| formula | space group | case | method | remark | result |
|---|---|---|---|---|---|
| CdCa2O3 | P-3m1 | - | QSGW | - | calculated direct gap Eg,dir 5.394 eV |
| Si5C2Ge3 | Cm | - | r2SCAN+rVV10 | - | density of electronic states g(E) within roughly 0.2 eV on either side of the Fermi level 0.068 states/eV per atom |
| ordered In0.75Ga0.25Se0.5S0.5 | Cm | at 1.5 GPa | rVV10 | without LO-TO splitting | highest phonon wavenumber at q = 0 (without LO–TO splitting) 274 cm-1 |
| Ga4Co3Mn | P4/mmm | +3% uniaxial strain along [001], other dimensions held | PET-OMat-S (machine-learned potential) | doubtful: it relaxed to a cell whose proportions differ from the given one's by over 8%; without LO-TO splitting | highest phonon wavenumber at q = 0 (without LO–TO splitting) 232 cm-1 |